## monoclinic ordered Rb2PdSe0.5S1.5 [Cm]
r2SCAN+D3(BJ) results
remark: doubtful: it includes the strain energy of another functional's geometry
mixing energy relative to Rb2PdS2 and Rb2PdSe2 in the Immm structure: 4.174 meV/atom